## Re$_4$FeOs$_3$ (space group P$\bar{6}$m2)
r2SCAN results
D$_{calc}$: 20.28 g/cm3
formation energy ΔE$_{cp}$ relative to the most competing phases: 86 meV atom⁻¹
crystal binding energy relative to isolated atoms: 7.39 eV/atom
DOS at E$_F$: 0.60 per eV per atom

## Zr$_3$Nb$_2$Sb$_3$ (space group P6$_3$/mcm)
r2SCAN results
calculated band gap E$_g$: 0.00 eV

## CaCo$_2$O$_4$ (space group Fd$\bar{3}$m)
HSE06 results
calculated band gap E$_g$: 4.16 eV

## ordered Cd$_{0.8}$Zn$_{0.2}$Te (space group R3m)
HSE06+D3 results
net spin moment: 0.00 μB/atom

## CaNd$_3$Sc$_4$Te$_8$ (space group R$\bar{3}$m)
r2SCAN results
ΔE$_f$: -1.48 eV/atom

## β-Cu2V2O7 (space group C2/c)
r2SCAN+U results
modulus of rigidity (G): 30 GPa
Young's modulus: 81 GPa

## MnCoZn$_2$ (space group I4/mmm)
r2SCAN results
maximum magnetic moment on an individual atom: 3.61 μ_B
unsigned degree of spin polarisation at E$_F$: 10 %

## Mo2Si (space group I4/mcm), (103) surface
r2SCAN results
specific surface energy: 2.79 J m⁻²

## (211)-oriented SiPF$_7$ surface (space group Pmn2$_1$)
r2SCAN+rVV10 results
specific surface energy: 0.11 J m⁻²

## Cs4Ag2Te3 (space group Pm)
HSE06 results
calculated E$_g$^dir: 1.05 eV
calculated band gap with SOC: 0.96 eV

## Pd$_4$Cu$_5$Ge (space group P$\bar{1}$)
HSE06, intrinsic part, bands filled at 300 K results
HSE06 SHC: 141 ħ/e S/cm
unconventional spin Hall conductivity (HSE06, spin polarisation along the spin flow): 136 ħ/e S/cm

## ordered Ge$_{0.5}$Si$_{0.5}$As (space group Cm)
r2SCAN results
D$_{calc}$: 2.28 g/cm3
formation energy ΔE$_{cp}$ relative to the most competing phases: 27 meV atom⁻¹
crystal binding energy relative to isolated atoms: 3.63 eV/atom

## Ga$_2$SnSe$_3$ (space group P3m1)
an independent-particle absorption spectrum (r2SCAN+rVV10, shifted to HSE06's gap) results
calculated absorption onset relative to the band gap: 0.37 eV
Δn at 589 nm: 0.110
n at 589 nm: 3.06

## (010)-oriented Mg$_2$ReC$_2$ surface (space group Pnma)
r2SCAN results
specific surface energy: 0.99 J m⁻²

## W$_2$OsN (space group P6$_3$/mmc)
r2SCAN results
D$_{calc}$: 18.94 g/cm3
formation energy ΔE$_{cp}$ relative to the most competing phases: 43 meV atom⁻¹
crystal binding energy relative to isolated atoms: 7.46 eV/atom
DOS at E$_F$: 0.28 per eV per atom

## LiCuO2 (space group C2/m), temperature: 600, bands: hse06, doping: 21
r2SCAN's bands fitted to HSE06's (with spin-orbit coupling) results
bandgap of the input band structure (HSE06 with spin-orbit coupling, negative if the bands overlap): 2.32 eV

## Sc$_6$SeS$_4$ (space group C2/m)
PBEsol results
net spin moment: 0.00 μB/atom

## Mo$_2$C$_8$O$_2$NCl$_4$ (space group P2/m)
r2SCAN results
width of the photon-energy range with indefinite permittivity: 1.52 eV
CIELAB chroma C*$_{ab}$: 7
color coordinate L*: 55
CIELAB a*: 5
CIE 1976 colour parameter b*: 5
smallest eigenvalue of the plasma frequency tensor: 0.12 eV

## Sn$_3$SbTe$_2$ (space group P$\bar{3}$m1)
r2SCAN+rVV10 results
ΔE$_f$: -0.17 eV/atom

## (110)-oriented Si$_4$ON$_4$ surface (space group Pmc2$_1$)
r2SCAN results
specific surface energy: 2.07 J m⁻²

## (11$\bar{2}$0)-oriented Ca$_3$Mg$_6$SnGeSi$_3$ surface (space group P6$_3$)
r2SCAN results
remark: may be polar
specific surface energy: 0.92 J m⁻²

## CrBO3 (space group R-3c), temperature: 300
Boltzmann equation in r2SCAN results
remark: without scattering by spins
κ$_l$,avg (300 K, phonon BTE, r2SCAN): 48.99 W/(m·K)
κ$_{lat}$ along the lowest-conductivity axis (T = 300 K, BTE, r²SCAN): 45.49 W/(m·K)
highest-to-lowest directional ratio of lattice thermal conductivity κ$_l$ at 300 K obtained by solving the BTE with r2SCAN force constants: 1.12

## bismuth iridate (Bi$_2$Ir$_2$O$_7$) (space group Imma)
Meep, on r2SCAN results
wire-grid PER at 248 nm: 40.7 dB
TM transmittance of the wire-grid polarizer at 248 nm: 43 %

## KGeSb (space group R$\bar{3}$m)
r2SCAN+rVV10 results
modulus of rigidity (G): 21 GPa
Young's modulus: 52 GPa